DFT results

LDA gives In3B2NAs4 (Imm2) a calculated band gap of 0.0 eV.

HSE predicts that RbTlAg2Te2 (Pmma) (P2/m order with 50% unlike pairs) has a calculated density of 6.346 g/cc and an average nearest-neighbour interatomic distance of 3.076 angstrom.

r²SCAN+D3(BJ) gives C₆H₁₅Cl₃CuN₂O (No. 33) (at 1.5 GPa) (remark: without LO-TO splitting) a highest Γ-point phonon frequency of 3399 cm^-1.

HSE predicts that ThCr2Si2-type As₂BaPd₂ (at 3 GPa) has a DOS near E_F (about ±0.2 eV) of 0.349 states/eV per atom.

PET-OMat-S (machine-learned potential) gives the barium zirconium phosphide BaZrP₂ (No. 129) a formation enthalpy of -1.1 eV per atom.

rVV10 predicts that AtCN (No. 160) (on the lattice of CIN) has a calculated minimum vertical band gap of 3.590 eV.

GGA-PBEsol predicts that Ti2Rh3 (Immm) has a calculated density of 9.334 g/cc, an average nearest-neighbour interatomic distance of 2.551 angstrom, a lattice parameter a of 3.084 angstrom, a unit-cell edge length b of 3.128 angstrom, a lattice constant c of 14.92 angstrom and a mean bond length between the Ti site and its 12 nearest neighbours of 2.771 angstrom.

r²SCAN+D3(BJ) gives Al₄AsGa₂P₅ (No. 156) a CBM effective mass of 0.34 m_0.

HSE gives sodium disulfide (NaS) (No. 64) a CBM effective mass of 0.62 m_0.

optB86b-vdW gives the Np-Al-Ga compound NpAlGa (No. 191) (+1.2% biaxial strain in the (0001) plane) a DOS near E_F (about ±0.4 eV) of 1.554 states/eV per atom, a spin polarization near the Fermi level of 33.24 % and a maximum site-projected spin moment of 3.614 Bohr magnetons.

r²SCAN+rVV10 predicts that Zr4NiPd3P4 (Fmm2) has a calculated density of 6.305 g/cc, an average nearest-neighbour interatomic distance of 2.442 angstrom, a lattice parameter a of 6.860 angstrom, a unit-cell edge length b of 7.177 angstrom, a lattice constant c of 18.54 angstrom and an average distance from the P site to its first coordination shell of 2.368 angstrom.

PET-OMat-S (machine-learned potential) predicts that the Nb-Cu compound NbCu₇ (No. 225) has a Hill-averaged shear modulus G_H of 37.39 GPa, a Young's modulus (Voigt–Reuss–Hill average) of 102.8 GPa, a single-crystal elastic constant C11 of 163.6 GPa, a single-crystal elastic constant C12 of 123.7 GPa, a single-crystal elastic constant C44 of 56.85 GPa and a Poisson's ratio from the Hill-averaged bulk and shear moduli of 0.375.

HISS predicts that Ti2Cu3 (I4/mmm) has a magnetic moment of 0.4 μB per atom.

DD-PBE0+SOC predicts that K2CdSiTe4 (Fmm2) has a calculated minimum vertical band gap of 1.475 eV.

GGA-PBEsol gives the Mn-Ni-Al compound MnNi₅Al (No. 123) (remark: not the ground state) a compression modulus of 168 GPa.

r²SCAN predicts that the Co-Zn-Al-Ga compound Co₆Zn₃Al₂Ga (No. 65) has a formation enthalpy of -0.2 eV per atom.